Calculated properties

Crystal	Symmetry	Method	Remark	Maximum local magnetic moment [μB]	Saturation magnetic polarisation Js [T]	Magnitude of the spin polarisation P at the Fermi energy [%]	min(E_non-FM) − EFM [meV per magnetic atom]
ZrSb	#63	r2SCAN meta-GGA	the magnetic order is undecided	0.08	0.03	29	0.0